| Crystal | System | Theory | Remark | Mean length of the intact back bonds to O before the modification (surface Ge bonded to 1 F of the added atoms) [Å] | Mean length of the intact back bonds to O after the modification (surface Ge bonded to 1 F of the added atoms) [Å] |
|---|---|---|---|---|---|
| fluorinated (110) face of rutile-phase GeO2 carrying 5.6 terminal and 5.6 bridging fluorine atoms per square nanometer, after exchange of 5.6 oxygen atoms per square nanometer for 2 F apiece | 1.07 nm² cell | r2SCAN+rVV10 | a rebuilt layer, which a real surface needn't reach; sensitive to the slab's thickness | 1.904 | 1.890 |